Computed values

PBE predicts that Ag6ZnIn (space group P4/mmm) has an electronic density of states near the Fermi level (within about 0.2 eV) of 0.298 states/eV per atom.

r2SCAN gives ZrNbMo2 (space group P2/m) an electronic density of states near the Fermi level (within about 0.2 eV) of 1.027 states/eV per atom.

PBEsol gives Al6N5P (space group Cm) an electron effective mass of 0.28 m0.

optB88-vdW predicts that Rb2CuSbCl6 (space group Fm-3m) has a directionally averaged hole effective mass (harmonic mean) of 0.397 m0.

PBE gives Ni2NH (space group P-4m2) (under 4 GPa) a mean atomic volume of 8 Å3/atom.

PBE+D3(BJ) gives CsRbLu2Se4 (space group P-1) (chemically ordered, P-1) a directionally averaged hole effective mass (harmonic mean) of 0.397 m0.

GW (G0W0@PBE) predicts that KLiBi2O6 (space group R32) has a computed bandgap energy of 0.7 eV.

PBEsol gives In2BSb3 (space group Imm2) (remark: doubtful) an electronic density of states near the Fermi level (within about 0.2 eV) of 0.081 states/eV per atom.